First-principles data

TiRu3O8(110) (#71), terminated by a half layer of Ti, with O beneath / r2SCAN / surface energy: 1.9 J m⁻²
VMo2S4(100) (#12), terminated by a half layer of V, with S beneath / r2SCAN / surface energy: 0.9 J m⁻²
AgTiF6(001) (#2), terminated by a half layer of Ag, with 2 F beneath / r2SCAN / surface energy: 0.3 J m⁻²
BaSnO2(001) (#14), O-terminated, with Ba2Sn2O2 beneath / r2SCAN / surface energy: 0.6 J m⁻²
TlSe-type InGaSe2 (I4/mcm), (321) surface, ending in Se over InGa / r2SCAN+rVV10 / surface energy: 0.4 J m⁻²
La2Ni5C3(100) (#127), Ni-terminated, with La beneath / r2SCAN / surface energy: 1.9 J m⁻²
KNaThF6(01-11) (#147), F-terminated, with KF2 beneath / r2SCAN / surface energy: 0.5 J m⁻²
weberite-type Pr3NbO7(101), terminated by a half layer of O, with O and O beneath / r2SCAN / surface energy: 0.9 J m⁻²
β-W-type Nb3In(100), terminated by a half layer of Nb, with Nb2In beneath / r2SCAN / surface energy: 2.0 J m⁻²
LaCoAl4 (Pmma), (001) surface, ending in La over 2 Al / r2SCAN / surface energy: 1.2 J m⁻²
Ag5(PO4)Se(100) (#129), terminated by 2 Ag, with O beneath / r2SCAN / surface energy: 0.5 J m⁻²
CaPd5P2(103) (#71), P-terminated, with 2 Pd beneath / r2SCAN / surface energy: 1.1 J m⁻²
Ti2Bi(103) (#139), terminated by a half layer of Ti, with Ti and Bi beneath / r2SCAN / surface energy: 1.3 J m⁻²
Ba3Al2S6(010) (#15), Ba-terminated, with 2 S beneath / r2SCAN+rVV10 / surface energy: 0.6 J m⁻²
1T-HfS2(0001) (#164), S-terminated, with Hf beneath / r2SCAN+rVV10 / surface energy: 0.1 J m⁻²
CoSnF6(10-14) (#148), terminated by a half layer of F, with a half layer of F and CoSnF2 beneath / r2SCAN+U / surface energy: 0.7 J m⁻²